[GGA-PBEsol] Ba2Zn4Si3GeO14 [Pm]: ΔE_mix vs. Cmcm BaZn2Si2O7 and Cmcm BaZn2Ge2O7 = 1.357 meV atom⁻¹